DFT results

## PtNiGeSi(100) (P21), 4.9 Å thin film
DFT-r2SCAN results
remark: doubtful: it includes the strain energy of another functional's geometry
surface energy: 0.67 J/m²